Calculated properties

MnNi4Zn (space group P-1)
functional: r²SCAN
net magnetization: 1.0 Bohr magnetons per atom

cubic V-Co-Sn compound V6CoSn (space group Pm-3)
functional: r²SCAN
net magnetization: 0.0 Bohr magnetons per atom

Li2Fe2SiO6 (space group C222)
functional: r²SCAN+U
net magnetization: 0.0 Bohr magnetons per atom

tetragonal V-Co-Ni compound V3CoNi2 (space group P4/mmm)
functional: r²SCAN
net magnetization: 0.0 Bohr magnetons per atom

orthorhombic Br2 Cl2 Cu1 Rb2 (space group Cmce)
functional: r²SCAN+rVV10
net magnetization: 0.0 Bohr magnetons per atom

tetragonal SrMnCoAs2 (strontium manganese cobalt arsenide) (space group I-4m2)
functional: r²SCAN
net magnetization: 0.0 Bohr magnetons per atom

monoclinic CsV5Se8 (cesium vanadium selenide) (space group C2/m)
functional: r²SCAN
net magnetization: 0.7 Bohr magnetons per atom

monoclinic Mn-Pt compound MnPt5 (space group C2/m)
functional: r²SCAN
net magnetization: 0.0 Bohr magnetons per atom

Ni5Zn (space group Cmmm)
functional: r²SCAN
net magnetization: 0.5 Bohr magnetons per atom

rhombohedral LiGd2FeO6 (lithium gadolinium iron oxide) (space group R-3)
functional: r²SCAN+U
net magnetization: 0.0 Bohr magnetons per atom

D88 V5Si3
functional: r²SCAN
net magnetization: 0.2 Bohr magnetons per atom

Chevrel-phase SrMo6S8
functional: r²SCAN
net magnetization: 0.1 Bohr magnetons per atom

monoclinic CsFe2AuBr8 (cesium iron gold bromide) (space group C2/m)
functional: r²SCAN+U+rVV10
net magnetization: 0.0 Bohr magnetons per atom

trigonal Al1 Am1 O6 Te1 (space group P-31c)
functional: r²SCAN
net magnetization: 0.7 Bohr magnetons per atom

triclinic RbCu2ZrCl8 (rubidium copper zirconium chloride) (space group P-1)
functional: r²SCAN+rVV10
net magnetization: 0.0 Bohr magnetons per atom

orthorhombic Cl4 Eu3 Gd1 O4 (space group Pmm2)
functional: r²SCAN
net magnetization: 2.1 Bohr magnetons per atom

Ti4VNi3 (space group P4/mmm)
functional: r²SCAN
net magnetization: 0.0 Bohr magnetons per atom

triclinic Mn7 Ni1 O48 P12 (space group P1)
functional: r²SCAN+U
net magnetization: 0.1 Bohr magnetons per atom

rhombohedral Co-Ni-Au-Al compound CoNi2AuAl4 (space group R-3m)
functional: r²SCAN
net magnetization: 0.0 Bohr magnetons per atom

rhombohedral Cr-Al compound CrAl5 (space group R-3c)
functional: r²SCAN
net magnetization: 0.0 Bohr magnetons per atom

monoclinic Li4OsTcO6 (lithium osmium technetium oxide) (space group C2)
functional: r²SCAN
net magnetization: 0.0 Bohr magnetons per atom

tetragonal Mg-Ru-Pt compound Mg2RuPt9 (space group P4/mmm)
functional: r²SCAN
net magnetization: 0.0 Bohr magnetons per atom

hexagonal CaRhO3 (calcium rhodium oxide) (space group P6_322)
functional: r²SCAN
net magnetization: 0.0 Bohr magnetons per atom

tetragonal Bi1 C1 Sc1 Y2 (space group P4/mmm)
functional: r²SCAN
net magnetization: 0.0 Bohr magnetons per atom

orthorhombic Rb5KF7 (rubidium potassium fluoride) (space group Cmcm)
functional: r²SCAN
net magnetization: 0.1 Bohr magnetons per atom

tetragonal Sr3FeRuO7 (strontium iron ruthenium oxide) (space group I4mm)
functional: r²SCAN+U
net magnetization: 0.0 Bohr magnetons per atom

RbAgNpCl6 (space group P-31c)
functional: r²SCAN+U
net magnetization: 0.3 Bohr magnetons per atom

trigonal AgCoPuCl6 (silver cobalt plutonium chloride) (space group P-31c)
functional: r²SCAN+U
net magnetization: 0.0 Bohr magnetons per atom

cubic Fr2AgAmI6 (francium silver americium iodide) (space group Fm-3m)
functional: r²SCAN+rVV10
net magnetization: 0.6 Bohr magnetons per atom

monoclinic Li4RhHfO6 (lithium rhodium hafnium oxide) (space group C2)
functional: r²SCAN
net magnetization: 0.1 Bohr magnetons per atom

Cr4Al8Si3 (space group P-1)
functional: r²SCAN
net magnetization: 0.0 Bohr magnetons per atom

tetragonal V-Cr-Al compound V4Cr3Al (space group P4/mmm)
functional: r²SCAN
net magnetization: 0.1 Bohr magnetons per atom